With r2SCAN+rVV10, we obtain for single Ru atom on unsupported 1H-phase MoTe2 monolayer with one substitutional O at an upper-face Te site (at the top of the penetration barrier) a Δz from the sheet mid-plane (positive upward) of -2.32 angstrom, a QTAIM charge of Ru of -0.23 e, a Hirshfeld magnetic moment of Ru of 1.09 μ_B, a total spin magnetic moment of 2 μ_B, a r_min(Ru–Mo) of 2.41 angstrom and a r_min(Ru–Te) of 2.49 angstrom.